DFT results

Co2Be7Si2 [Pm, #6] was studied in GGA-PBE, where its net spin moment equals 0.00 μ_B/atom.
GaNbO4 [Cm] was studied in r2SCAN+U, where its net spin moment equals 0.00 μ_B/atom.
Within GGA-PBE, Sc3Ti3Al2Ge2 [Pmm2, #25] is found to have a net spin moment of 0.00 μ_B/atom.
UTeO6 [R-3, #148] was studied in r²SCAN, where its net spin moment equals 0.00 μ_B/atom.
Within r²SCAN, CuFeO2F [Pnma] is found to have a net spin moment of 0.80 μ_B/atom.
HgO [P3112, #151] was studied in r2SCAN+D4, where its net spin moment equals 0.00 μ_B/atom.
K3Co2F9 [P-3m1] was studied in r²SCAN, where its net spin moment equals 0.00 μ_B/atom.
Within r2SCAN+rVV10, Cs6Cd2O5 [C2/m, #12] is found to have a net spin moment of 0.00 μ_B/atom.
Within GGA-PBEsol, CsZr2Se6 [Immm, #71] is found to have a net spin moment of 0.00 μ_B/atom.
Within r²SCAN, GdNi3IrB [P6/mmm] (remark: the magnetic order is undecided) is found to have a net spin moment of 1.08 μ_B/atom.
Within r²SCAN, Zr4NiIr [I422, #97] is found to have a net spin moment of 0.00 μ_B/atom.
Within r²SCAN, ZrFe4Be4Al4 [I4/mmm, #139] is found to have a net spin moment of 0.60 μ_B/atom.